{"formula": "KLi₄NbO₅", "sg": "P1̄", "case": "vacancy on the Li sublattice, lattice site 2i, frac. coords [0.16, -0.0, 0.38]", "xc": "r2SCAN with HSE06 band edges", "remark": "further charges may be stable", "number of unpaired spins in charge state 0": 1, "number of unpaired spins in charge state -1": 0.00}
{"formula": "Li₃Zn₂SbO₆", "sg": "C2/m", "case": "Co on the Zn site", "xc": "r2SCAN with HSE06 band edges", "number of unpaired spins in charge state +2": 1, "number of unpaired spins in charge state +1": 0.00, "number of unpaired spins in charge state 0": 3, "number of unpaired spins in charge state -1": 2}